{"compound": "(110)-oriented Ni2Ta3Si surface", "space_group": "Fd-3m, #227", "system": "spin-unpolarized", "method": "DFT-r2SCAN", "surface energy [J m⁻²]": 2.8}
{"compound": "(011)-oriented AuCu6O8 surface", "space_group": "Immm, #71", "method": "DFT-r2SCAN", "surface energy [J m⁻²]": 0.9}